{"compound": "Sr3CaV12O32", "space_group": "C2/m", "method": "r²SCAN+U", "ρ [g/cm³]": 3.55, "E_hull (compound itself excluded from the hull) [meV atom⁻¹]": 15}